Simulation summary

Within r2SCAN-L, VSb (space group P6/mmm, #191) (remark: doubtful: it includes the strain energy of another functional's geometry) is found to have an E<sub>f</sub> of -0.10 eV per atom. cubic CaSiO<sub>3</sub> perovskite (space group Pm-3m, #221) was studied in GGA-PBEsol, where its E<sub>f</sub> equals -2.99 eV per atom. Experimentally, CaSiO3 (pseudo-wollastonite) has a formation enthalpy of -377.4 kcal/mol, or -3.273 eV/atom. RuBC (space group Pmm2, #25) (1 + 1 superlattice) was studied in HSE (remark: doubtful: it includes the strain energy of another functional's geometry), where its E<sub>f</sub> equals 0.38 eV per atom. Within r²SCAN, SnPbBiSbO<sub>4</sub>Cl<sub>2</sub> (space group Cm, #8) (2 + 2 superlattice) is found to have an E<sub>f</sub> of -1.43 eV per atom. Ca<sub>2</sub>LaGeN (space group P4/mmm, #123) was studied in SevenNet-0 (machine-learned potential), where its E<sub>f</sub> equals -0.90 eV per atom. Lu<sub>4</sub>Sb<sub>2</sub>BiAs (space group R-3m, #166) (2 + 2 superlattice) was studied in PET-MAD-S 1.6 (machine-learned potential), where its E<sub>f</sub> equals -1.24 eV per atom. Within r²SCAN, Y<sub>2</sub>ZnAl (space group P4/mmm, #123) is found to have an E<sub>f</sub> of -0.45 eV per atom. Ti<sub>4</sub>NiPt (space group P4/mmm, #123) (1 + 1 superlattice) was studied in LDA (remark: doubtful: it includes the strain energy of another functional's geometry), where its E<sub>f</sub> equals -0.49 eV per atom. Within PET-OMAD-S+D3(BJ) (machine-learned potential), CaZnBiH (space group P3m1) is found to have an E<sub>f</sub> of -0.48 eV per atom. IrCo<sub>3</sub> (space group Imm2, #44) was studied in SevenNet-0 (machine-learned potential), where its E<sub>f</sub> equals 0.04 eV per atom. matlockite-type BaFI (space group P4/nmm) was studied in GGA-PBEsol, where its E<sub>f</sub> equals -3.04 eV per atom. Within PET-MAD-S 1.6 (machine-learned potential), Ta<sub>2</sub>GaC (space group R3m, #160) is found to have an E<sub>f</sub> of -0.59 eV per atom.